DFT results

MgO3Pb (R3c, #161) by PBE → elastic stiffness constant C33 177.6 GPa, elastic stiffness constant C44 63.80 GPa, Hill-averaged Poisson ratio 0.268, polycrystalline P-wave velocity 5.248 km/s, polycrystalline transverse sound velocity 2.955 km/s, ΘD (elastic) 421.2 K